Simulation summary

formula, symmetry, case, theory, result
Sn₄CuCo₂, "R-3m, No. 166", "(10-11) surface, 10.5 Å thick layer", PBEsol+DMFT, largest long-lived d-shell local moment in the paramagnetic state 0.357 Bohr magnetons; max. d-shell μ_inst 1.409 Bohr magnetons; mass enhancement m*/m 1.359
Ba₈N₄BrClI₂, "P2/m, No. 10", -, r2SCAN0, computed bandgap 2.79 eV